Computed values

* zinc-blende BeSe [F-43m]: r2SCAN (remark: signs depend on the cell's orientation) r41 (electronic contribution) -0.47 pm/V
* monoclinic calcium aluminum oxide Ca11Al14O32 [C2, No. 5]: r2SCAN (remark: signs depend on the cell's orientation) r12 (electronic contribution) 0.13 pm/V, r61 (electronic contribution) 0.13 pm/V
* CuAl3P2Se2 [P-4m2]: r2SCAN (remark: signs depend on the cell's orientation) r51 (electronic contribution) -0.30 pm/V, r13 (electronic contribution) -0.32 pm/V